crystal	case	theory	strain energy per atom [meV per atom]	average in-plane stress (tensile positive) [GPa]
zinc-blende cadmium(II) oxide	+0.75% isotropic strain within the (001) plane	PET-OMat-S (machine-learned potential)	0.330	0.401